We ran PBEsol on a neutral Cr-on-Zr antisite (site 1 of 4) in Zr7CrN8 (R-3m) (48-atom cell, from the pure elements) and found that its E_f is 3.51 eV. When the (100) surface of TlInSe (C2/m) (5.4 Å film) is calculated with HSE06, the electron affinity χ is 3.08 eV. When Tb₃Y₂Ru₂O₁₂ (C2/m) is calculated with SevenNet-l3i5 (machine-learned potential), the formation energy from the elements is -2.70 eV/atom. When the (100) K₂HgGeSe₄ surface (I4̄2m) (slab thickness = 11.9 Å) is calculated with r²SCAN, the surface energy γ is 0.23 J/m^2.